DFT results

Boltzmann equation in r²SCAN gives orthorhombic HfSnO$_4$ [Cmmm, #65] a proportion of the phonon thermal conductivity due to interband tunnelling at 300 K in r2SCAN of 1.01 %, a max-to-min anisotropy ratio of the phonon thermal conductivity at 300 K from r²SCAN BTE calculations of 1.84, a lattice thermal conductivity along the least conductive direction at 300 K (BTE, r2SCAN) of 25.40 W/(m·K), a mean relative phonon linewidth at 300 K (r2SCAN) of 1.0 % and a r2SCAN BTE lattice thermal conductivity at 300 K, averaged over x, y and z of 33.10 W/(m·K).